[ωB97M-V//ωB97X-D3(BJ)] gas-phase ion-pair formation e⁻ + Ti(NH2)2(NMe2) → Ti(NH2)2⁺ + NMe2⁻ + e⁻ (remark: not checked against measurements): 0 K thermochemical limit for the reaction = 9.40 eV
[r²SCAN] amorphous InGaZnO_x (In/Ga/Zn molar ratio 2/1/2), O atom (bonded to 2 In and 1 Ga; to 2 In, 1 Ga and 1 Zn without the defect; 2.80 Å from the defect) at an O vacancy holding two H (charge 0; as two H on metals; the missing O was bonded to 3 In and 1 Ga; nearest metals Ga at 1.9 Å, In at 2.3 Å, In at 2.6 Å, In at 2.6 Å and Ga at 3.3 Å) (remark: such values missed their lab check; a learned potential made the glass): ¹⁷O quadrupolar coupling constant C_Q = 3.42 MHz, ηQ = 0.24
[LDA on r²SCAN+rVV10 geometries] freestanding 6-cation-layer (-201) slab cleaved from bulk C2/m β-Ga2O3, Miller indices referred to a 12.2 × 3.0 × 5.8 Å cell, 2×1 surface cell, 1 H2O adsorbed per 45 Å² cell on each surface (remark: not checked against measurements; sensitive to the arrangement of H): absolute electrostatic potential energy difference between the vacuum regions on either side of the slab = 0.01 eV
[r²SCAN] w-aluminium nitride, Cd_Al, charge -1, atom: N with 3 Al at 1.83 to 1.84 Å and 1 Cd at 2.17 Å, 2.2 Å from the defect: ground-state partial charge on nitrogen from Bader analysis = -2.21 e, Δq_Bader(N) relative to the pristine bulk = 0.19 e
[rev-vdW-DF2] reaction COH* → OH* + C* on Ni/Si-terminated NiSi(010) (axes b < a < c) (remark: this method missed its lab check): forward barrier Ea,fwd, referenced to the adsorbed reactant = 0.44 eV
[RPBE on rescaled r²SCAN geometries] one oxygen atom introduced into the amorphous Ti35Si22N43 structure, in one cell, at the most stable site, with nearby atoms Si 1.66, Ti 2.04, Ti 2.12, Ti 2.20 Å away, without zero-point energy (remark: not checked against measurements; a learned potential made the glass): solution energy Es per dissolved atom at the energetically preferred site, from O2 gas (spin S = 1) = -3.55 eV
[rev-vdW-DF2//r²SCAN+rVV10] bare Cu(111), HfCl4 adsorbed on a full inhibitor layer of hexanethiol (bound by HexSH → C6H13S* + ½ H2; 6.1 per nm²), 1.48 nm² cell (remark: not checked against measurements): non-dissociative adsorption energy (negative if bound) = -0.25 eV
[r²SCAN-D4//ωB97X-D3(BJ)] the gas-phase dissociative ionization e⁻ + C2H3Cl → CHCl + CH2⁺ + 2 e⁻, parent molecule: chloroethylene (remark: a ground state's spin is unsure): 0 K thermochemical limit for the reaction = 17.31 eV
[RPBE] CH2 adsorbed on bare RuAl(110), coverage 1.00 per nm², intact: shortest bond from adsorbate C to surface Ru = 2.11 angstrom
[r²SCAN] Al0.75Sc0.25N (wurtzite), Ga content 8.33% of cation sites, uniform switching path through layered-hexagonal, (0001) film, ε_biax = 0%, one quasirandom Al32Sc12Ga4N48 cell: half of the polarisation reversal 2P_s along the c-axis = 118.4 μC cm⁻²
[r²SCAN ΔSCF] amorphous InGaZnO4 quenched at 3 K/ps, Zn atom (with a share of the trapped electrons; neighbours O at 1.94, 2.06 and 2.15 Å; nearest metal Ga at 2.44 Å; 1.74 Å from the defect) at an O vacancy (charge 0; the missing O was bonded to 1 In, 1 Ga and 2 Zn; nearest metals Zn at 1.7 Å, Ga at 1.8 Å, Zn at 2.3 Å, In at 2.4 Å and Zn at 2.9 Å) (remark: not checked against measurements; a learned potential made the glass): zinc 2p core-level binding energy minus its mean value in the film without defects = 0.20 eV
[r²SCAN+rVV10] clean TiN(100) surface, reaction MoOCl4 → MoOCl3* + Cl* at a full inhibitor layer of bis(dimethylamino)dimethylsilane (bound by SiMe2(NMe2)2 → SiC4H12N* + C2H6N*; 1.1 per nm²), surface cell area 1.78 nm²: Mo–Cl distance between the reacting atoms in the transition state = 3.68 angstrom, Cl–Ti distance between the reacting atoms in the transition state = 2.84 angstrom